Computed values

- FeGa in Pm-3m: DFT-PBEsol formation energy -0.11 eV/atom
- HfCSi₂O₈ in P3: DFT-PBEsol formation energy -2.31 eV/atom
- LaAuZn₂Si (lanthanum gold zinc silicide) in Imm2: DFT-r2SCAN formation energy -0.61 eV/atom
- TiCo₅As (titanium cobalt arsenide) in P4/mmm: DFT-PBEsol formation energy -0.18 eV/atom
- Al2Ga3P4As in R3m: DFT-PBEsol formation energy -0.44 eV/atom
- intermetallic WZn₁₂ in Im3̄: PET-OMat-S (machine-learned potential) formation energy 0.13 eV/atom
- MgPbZn₄Te₆ (magnesium lead zinc telluride) in P3m1: LDA+SOC (remark: doubtful: it includes the strain energy of another functional's geometry) formation energy -0.34 eV/atom
- ordered RhPdSb₀.₅As₀.₅ in P4mm: r²SCAN+SOC (remark: doubtful: it includes the strain energy of another functional's geometry) formation energy -0.47 eV/atom